DFT results

Calculations on the etch step (*N)2(*NH)Si(SH) + HF(g) + H2O(g) → (*N)2SiF(SH) + *NH2 + H2O(g) (HF breaking the Si-N back bond (to *NH), with H2O as the proton's relay) on β-Si3N4(0001) with 6.0 NH2 and 6.0 NH per nm² (1.50 nm² cell) with RPBE//r2SCAN+rVV10 (remark: not checked against measurements; a proton is already shared or passed in the adsorbed state) yield an energy of co-adsorption of both molecules prior to reaction (exothermic negative) of -0.70 eV.